Simulation summary

| crystal | space group | system | theory | mean nearest-neighbor separation [Å] | distance between the top and bottom atomic planes of the slab [Å] | minimum nearest-neighbour distance [Å] |
|---|---|---|---|---|---|---|
| trigonal dititanium carbide | R-3m | (11-20) face, 7.6 Å thick layer | PBEsol | 2.049 | 6.067 | 2.006 |